Computed values

DFT (r2SCAN) run on NiPd5GeSi2 in Amm2, orthorhombic, (010) face, film 5.6 angstroms in thickness finished: mean NN distance = 2.354 Å, distance between the top and bottom atomic planes of the slab = 3.939 Å, minimum nearest-neighbour distance = 2.306 Å
DFT-PBEsol run on Na4BeAlSi4O12Cl in I-4, neutral Si interstitial, 46-atom cell, from the pure elements finished: E_f = 4.28 eV
DFT (LDA) run on Ti2FeIn intermetallic in P4/mmm, tetragonal, (110) face, film 8.2 angstroms in thickness finished: mean density of states in a window of roughly ±0.2 eV centred on E_F = 0.993 states/eV per atom
DFT-PBEsol run on Ag3Al5 intermetallic in P2/m, monoclinic, neutral Ag-on-Al antisite (Ag_{Al}) (next to 3 Ag and 9 Al), 32 atoms per supercell finished: mean density of states in a window of roughly ±0.4 eV centred on E_F = 0.308 states/eV per atom